Simulation summary

Ti2N (P42/mnm), Cl migration by the interstitial mechanism, at rest Cl takes a site of N and pushes that atom out, in the fastest direction, along [001], under 1 bar of Cl2, as if the solution stayed dilute and no compound formed by RPBE + harmonic transition-state theory on rescaled r2SCAN geometries and vibrations (remark: not checked against measurements; the lowest interstitial has a host atom off its site, which may take a high barrier to reach; in the undisturbed crystal it would dissolve less, bind to vacancies more strongly and perhaps move faster; one saddle of the network is mostly a move of host atoms, with an assumed prefactor; reaching this path from the most stable site may cost more) -> log10 of the permeability in atoms/(m s) (100 °C) -15.5, log10 of the permeability in atoms/(m s) (400 °C) -1.0, log10 of the permeability in atoms/(m s) (800 °C) 5.8
a-Al₂O₃-coated a-InGaZnO₄, In atom (bonded to 5 O at 2.07 to 2.37 Å and 1 N at 2.29 Å; bonded to the added N; 0.5 Å into the amorphous Al2O3 from the interface) at an O vacancy with added N (charge +5; 1.8 Å into the amorphous Al2O3 from the interface) in a stack by HSE06 ΔSCF (remark: atoms' shifts narrowly missed their lab check; one small model of the interface; includes a wider rearrangement of the stack; an unsure alignment; atoms move off their sites) -> core-level In 3d binding-energy shift (relative to the same atom without the defect) 1.29 eV
monoclinic HfO2 (P21/c), C on O's site next to Sn on Hf's site, on the O site with 3 Hf neighbours at a mean 2.08 Å, net spin 0 μB at charge +2 and 1 μB at charge +1, in a metastable form at charge +2 by HISS (remark: a lower electronic state was found; one charge is never the lowest (negative U); the host also self-traps holes; such barriers missed their lab check, and real ones can be far lower) -> classical capture barrier from the configuration-coordinate curves (hole capture at charge +1) 0.42 eV, Marcus capture barrier (hole capture at charge +1) 0.35 eV
elementary step *Al(N(CH₃)₂)(Me-amd) → *Al(Me-amd) + *N(CH₃)₂ over Al/Ru-terminated RuAl(110), Me-amd: N,N'-dimethylacetamidinate by rev-vdW-DF2 (remark: this method missed its lab check) -> activation barrier from the adsorbed reactant 0.76 eV
amorphous ternary oxide containing indium and gallium in a mole ratio of 3 to 1, In atom (bonded to 5 O; 3.56 Å from the defect) at interstitial H (charge +1; as a hydroxyl; nearest metals Ga at 2.5 Å, In at 2.5 Å, Ga at 2.7 Å, In at 2.7 Å and Ga at 3.0 Å) by HSE06 on r2SCAN geometries (remark: such values missed their lab check, which had only other elements; a learned potential made the glass; includes a lasting rearrangement of the glass; the sign means little, as η is near 1) -> quadrupole coupling C_Q of ¹¹⁵In -204 MHz
freestanding Hf₀.₅Zr₀.₅O₂ membrane with (111) faces and 5 cation layers, derived from the centrosymmetric Pbcn polymorph, indices for lattice parameters 4.9, 5.7 and 5.2 Å, cation planes alternately Hf and Zr, ε_biaxial = -1.5%, pristine surfaces by LDA on r2SCAN+rVV10 geometries (remark: not checked against measurements; it may have no barrier to the lower form; only metastable) -> surface energy (mean of both faces, relative to the equally strained crystal) 1.5 J/m², energy relative to the bulk monoclinic (P21/c) phase without strain 617.6 meV per cation, vacuum level at the polarization's positive face minus that at its negative face 0.09 eV
cubic Ag (Fm-3m, cubic), substrate-free layer, 0.71 nm thick, parallel to the (111) plane, 3 atomic layers thick, top surface covered by an ordered hydrogen overlayer at 6.9 atoms nm⁻² by r2SCAN meta-GGA (remark: not checked against measurements; the adsorbed layer is unstable against desorbing as molecules) -> adsorption energy per H atom (against ½ H2, negative if bound, without zero-point energy) 0.13 eV
Ni_ad on free-standing ML 2H-WSe₂ at 4% tensile biaxial strain by dielectric-dependent range-separated hybrid r2SCAN (remark: the same atoms are lower as another defect; such values missed their lab check) -> transition level above valence band (+1/0) 0.42 eV, transition level below conduction band (+1/0) 1.54 eV, transition level relative to the vacuum level (+1/0) -5.43 eV
(001)Si/HfO₂ structure, O atom (bonded to 1 Si at 1.64 Å and 1 Sb at 2.02 Å with an angle of 144°; bonded to the added Sb; 0.3 Å into the amorphous HfO2 from the interface) at a Si dangling bond (backed by two Si and one O) with Sb in place of the Si (charge 0; 0.1 Å into the Si from the interface) in a stack by PBEsol ΔSCF on HSE06 geometries (remark: atoms' shifts narrowly missed their lab check; one small model of the interface) -> core-level O 1s binding-energy shift (relative to the mean line inside the amorphous HfO2 without the defect) 0.14 eV, initial-state part of the O 1s shift (relative to the mean line inside the amorphous HfO2 without the defect) 0.49 eV, final-state (screening) part of the O 1s shift (relative to the mean line inside the amorphous HfO2 without the defect) -0.35 eV
β-Si3N4(0001) with 6.0 NH2 and 6.0 NH per nm², band of the antisymmetric N-H stretch of weakly hydrogen-bonded NH2 bonded to Hf and Si (one mode per cell) at the reacting site before the step N-Hf(NH2)(NMe2)2* + NH3 → N-Hf(NH2)2(NMe2)* + HNMe2 (earlier: Hf(NMe2)4 binds at N-H and loses NMe2 as HNMe2, then NH3 replaces the grafted group's NMe2 with NH2, releasing HNMe2), 1.5 nm² cell by rev-vdW-DF2 (remark: such values missed their lab check in r2SCAN+rVV10) -> harmonic wavenumber 3423 cm-1
perovskite (SrZrO₃)_8 containing 1 Zr-site Al and 1 O-site F, lowest-energy config. found, stress σ = 0, s.g. P1 by r2SCAN+rVV10 (remark: not checked against measurements) -> theoretical band gap 4.1 eV
cubic MgSe₈Zn₇ (F-43m, cubic), gold-on-zinc substitution, chemically ordered alloy, 4b site, 4 Se neighbors, mean bond length 2.47 Å by HSE06 hybrid DFT (remark: a charge may not be stable) -> highest stable charge 1 e, lowest stable charge -1 e
a-In–Ga–Zn–O with cation ratio In:Ga:Zn = 10:1:1, O atom (bonded to 3 In and 1 Ga; 3.63 Å from the defect) at interstitial H (charge -1; as a hydroxyl; nearest metals In at 2.5 Å, In at 2.6 Å, In at 2.7 Å, In at 2.7 Å and In at 3.0 Å) by r2SCAN meta-GGA (remark: not checked against measurements; a learned potential made the glass; it may ionize in a larger cell; metals trap two of the electrons, and in HSE06 such forms are almost never as stable as charge +1; includes a lasting rearrangement of the glass; without the cell's charged background, about 0.2 eV higher per unit of positive charge; with the core hole its sign may differ) -> initial-state O 1s binding-energy shift (relative to its element's mean in the defect-free film) 0.19 eV, initial-state O 1s binding-energy shift (relative to the same atom without the defect) 0.10 eV
(Lu, H) co-doped anatase TiO₂ (1 Lu_Ti + 1 H_i in 16 f.u.), most favorable arrangement found, cell and ions relaxed, space group Pm, axes referred to ideal anatase, a ≤ b by DFT (PBEsol) (remark: the same calculation in PBEsol on the r2SCAN+rVV10 structure missed its lab check) -> optical permittivity along a 6.54, optical permittivity along b 6.38, optical permittivity along c 5.96
cubic AlAs (F-43m, cubic), under uniaxial tension along [211], all other stress components relaxed by r2SCAN meta-GGA -> Young's modulus (at small strain) 118 GPa
orthorhombic Si₂Ti (Fddd, orthorhombic), Zn randomly substituted for Si, 2.9 defects per 100 lattice sites, i.e. 4% of the Si sublattice by DFT (PBEsol) -> typical distance from Zn to the nearest Zn 4.80 Å, typical distance from Zn to the nearest Ti 2.60 Å, typical distance from Zn to the nearest Si 2.53 Å, typical distance from Ti to the nearest Ti 3.15 Å, typical distance from Ti to the nearest Si 2.53 Å, typical distance from Si to the nearest Si 2.52 Å
CHCHCCHO(ads) → CHCHCCO(ads) + H(ads) on the Ir(100) surface by rev-vdW-DF2 (remark: this method missed its lab check) -> activation barrier from the adsorbed reactant 0.73 eV
MoO₂Cl₂ on Ge(111) whose top Ge atoms each carry one H, not dissociated, surface concentration 0.80E14 cm-2 by RPBE-D3//r2SCAN+rVV10 (remark: not checked against measurements) -> adsorption energy (negative if bound) -0.37 eV
hydrogenated amorphous carbon (a-C:H) with 36% H (modelled as C96H54), reaction C-C + HBr → C-Br + H-C of one molecule with one C-C bond, at one 1.58 Å bond picked for a low transition state, with the attacked C bonded to 4 C, and the leaving C to 1 H and 2 C at angles of 110° and 125° to the bond, in the product by r2SCAN+rVV10 (remark: the glass is a bond-switching model) -> Bader charge of the attacked C 0.00 e, Bader charge of the leaving C 0.11 e, Bader charge of the molecule's Br -0.23 e, Bader charge of the transferred H 0.01 e
reaction Cu(P(CH3)3)(Cp)* → Cu(Cp)* + P(CH3)3* on Al-terminated θ-CuAl2(001) precovered with 2.7 CH3CH(CH2)CH3 per nm², A = 1.83 nm² by optB88-vdW//rev-vdW-DF2 (remark: the same calculation in rev-vdW-DF2 missed its lab check on clean surfaces' barriers; the surface itself rearranges; a bond is so stretched that an adsorbate may be little more than its pieces; the layer rearranges into a higher form than its reference, and a lower one may exist; the search may have missed a lower arrangement of the layer) -> activation barrier from the adsorbed reactant 0.37 eV
gas-phase dissociative electron attachment e⁻ + Pd(NH2)(hfac) → Pd(hfac)⁻ + NH2, hfac: hexafluoroacetylacetonato by PBE0-D3(BJ)//ωB97X-D3(BJ) (remark: not checked against measurements) -> thermochemical threshold energy at 0 K 0.31 eV
Si on Hf's site near the interface of amorphous HfO2 on amorphous In3GaZn2O8, 0.2 Å into the amorphous In3GaZn2O8 from interface 1, at a site bonded to 6 O by TASK (remark: one site in one model; one charge is only metastable; the glass itself may hold the carrier; includes a wider rearrangement of the stack; the same calculation in HSE06 missed its lab check) -> transition level above valence band of amorphous In3GaZn2O8 (+1/0) -0.42 eV
AbA–BcB stacking of bilayer WSSe with its S-W-Se sheets in S-to-S contact, +2% equibiaxial strain, bottom-up stacking notation, uppercase anions by HSE06 on r2SCAN+rVV10 geometries (remark: not checked against measurements) -> splitting of the top two valence bands at K 67 meV, mean electrostatic potential at the upper layer's atoms minus the lower's -62.4 mV
hydroxylated α-Al₂O₃(0001) surface with 15.3 bridging OH groups per nm², band of the symmetric C-H stretch of CH3 bonded to C (mixed with the antisymmetric C-H stretch of CH2 bonded to two C; one mode per cell) at the reacting site after the step O-H* + Ru(EtCp)2 → O-Ru(EtCp)* + EtCpH, simulation cell of 1.4 nm² by r2SCAN+rVV10 (remark: such values missed their lab check in r2SCAN+rVV10; the product may have lower forms) -> harmonic wavenumber 3006 cm-1, anharmonic wavenumber (Morse estimate) 2875 cm-1
hexagonal B₂Nb (P6/mmm, hexagonal), F bound to the B vacancy, F neighboring 1 B, incl. B vacancy formation, μ_F from F₂(g), μ_B from pure B by r2SCAN+rVV10 on rescaled r2SCAN geometries (remark: not checked against measurements; the real crystal is probably full of vacancies, unlike this ideal one) -> solution energy (without zero-point energy) 1.21 eV, solution energy (with zero-point energy from r2SCAN) 1.25 eV
the reaction SiH3CH3* → CH3* + SiH3* on Si-terminated CoSi2(111) precovered with 1.3 iPr-amd per nm², 1.49 nm² cell, iPr-amd: N,N'-diisopropylacetamidinate by RPBE//rev-vdW-DF2 (remark: the reactant is unbound in this method, so this means little) -> activation barrier from the adsorbed reactant 2.83 eV
wurtzite GaN (P63mc), Cd on Ga's site next to a vacancy of N, charge +1, spin 1/2, about Cs symmetry, nucleus: Ga with 4 N at 1.93 to 1.98 Å, 5.45 Å from the atom with the most spin, mean of 2 alike by PBEsol on HSE06 geometries (remark: this charge is never the stable one) -> quadrupole coupling eQVzz/h of ⁶⁹Ga 10.4 MHz, net spin on the atom (in its Voronoi cell) 0.004 electrons
reaction of H₃O⁺(aq) with the Ga₂O₃ model cluster Ga(OH)F(H₂O)-OGa(OH)₂(H₂O) that hydrolyzes the Ga–O bond, 3 additional explicit water molecules, 1 M etchant, hydrolysis by LC-ωPBE-D3(BJ)/SMD//B3LYP-D4 (remark: this method missed its lab check; the metal has fewer neighbors than in many solids, so may react far more easily than its film; the metal may hold too few waters; ωB97M-V's barriers on metals are below measured ones; forms with a further bridge, which can be much lower, were left out) -> Gibbs energy barrier at 25 °C (largest rise from the reactants or any minimum reached first) 51.5 kJ/mol, log10 of the Eyring rate per bond in s⁻¹ (25 °C, 1 mol/L of etchant) 3.8
MoS₂, recoil event initiated on the molybdenum sublattice, 2H stacking, CN = 6 (S), N = 150 atoms, T = 0 K, lattice from r2SCAN+rVV10, recoil tilted ~3° from [0001], 48° from the vector to a bonded atom, impact parameter b = 0.2 Å for the S 4.7 Å downrange, E_PKA = 15.7 eV, single run by r2SCAN molecular dynamics -> potential energy over the perfect crystal's (at 70.31 fs) 10.16 eV, potential energy over the perfect crystal's (at 101.7 fs) 10.66 eV, potential energy over the perfect crystal's (at 152.68 fs) 12.18 eV, potential energy over the perfect crystal's (at 226.99 fs) 11.55 eV, potential energy over the perfect crystal's (at 343.77 fs) 10.22 eV
Bi monomer at a close-packed step on Ta(110) by DFT (PBEsol) -> distance to the nearest Ta atom (at the step's foot) 2.94 Å, Bader charge (at the step's foot) -0.51 e, magnitude of its Hirshfeld spin moment (at the step's foot) 0.00 μB
F-43m 3C-SiC with 1.56% Cd occupancy of the Si site (7.6×10²⁰ cm⁻³), neutral dopants arranged periodically, fixed undoped r2SCAN cell, without spin-orbit interaction by LAK on r2SCAN geometries (remark: not checked against measurements; the valence band edge is ill-defined) -> shift on doping of the lowest level into which the valence band edge splits (majority spin) -0.149 eV, spectral weight of the lowest level into which the valence band edge splits (majority spin) 67 %, shift on doping of the second-lowest level into which the valence band edge splits (majority spin) 0.318 eV, spectral weight of the second-lowest level into which the valence band edge splits (majority spin) 30 %
pristine InP (110) facet, surface In atom (bonded to 3 P, and to 2 F of the adsorbate; 2.4 Å below the adsorbate-free surface's top heavy atom) beside reacted ClF3 (split into Cl (on In and P), 2 × F (on In) and F (on P)), adsorbed at a surface density of 0.68 × 10¹⁴ per cm² by PBEsol ΔSCF on r2SCAN+rVV10 geometries (remark: its lab check passed, but had no case like this; its calibration, in a metal, may not carry over; other products may be lower) -> core-level In 3d5/2 binding energy (from the vacuum level of the adsorbate-free surface, calibrated to one measured line) 449.26 eV